First-principles data

According to r2SCAN, the Ba-Pd-Zn compound Ba₂Pd₃Zn in Pmm2, No. 25 has a volume per atom of 26.2 Å³ per atom. According to r2SCAN, SrPtGe (strontium platinum germanide) in I4₁md, No. 109 has a volume per atom of 23.8 Å³ per atom. According to r2SCAN, the Ca-Ag-Au compound Ca₃Ag₃Au in R3̄, No. 148 has a volume per atom of 24.3 Å³ per atom. At the r2SCAN level, the Ag-Zn-Al compound Ag₂Zn₄Al in R3̄m, No. 166 shows a volume per atom of 15.8 Å³ per atom. At the r2SCAN level, NaPmCr₂O₈ (sodium promethium chromium oxide) in I4̄m2, No. 119 shows a volume per atom of 13.8 Å³ per atom. According to r²SCAN+rVV10, C₂₀H₁₂CuN₂O₄ in P2₁/c, No. 14 has a volume per atom of 11.0 Å³ per atom. At the r2SCAN level, the Sr-Mg-Ni-Sn compound Sr₂MgNi₃Sn₄ in P4̄m2, No. 115 shows a volume per atom of 22.1 Å³ per atom. At the r2SCAN level, the Ta-Nb-Bi compound TaNb₆Bi in Pm3̄, No. 200 shows a volume per atom of 18.8 Å³ per atom.